{"formula": "CH3C(CH2)CH3 adsorbed on Ru(10-15)", "xc": "rev-vdW-DF2", "shortest bond from adsorbate C to surface Ru [Å]": 2.16, "longest C-C bond length within the adsorbate [Å]": 1.51}